First-principles data

Crystal	Space group	Case	Method	Mean atomic volume [Å^3/atom]
HfWSi	Pnma	-	HISS	16.3
PbRuTeO6	P312	pressurized to 5 GPa	LAK	13.8
ScPt2Pb	Fm-3m	-	rMS-RPBEl	18.7
Ga2AlBP4	P3m1	+1.5% (10-10) biaxial strain	PET-MAD-S 1.6 (machine-learned potential)	18.6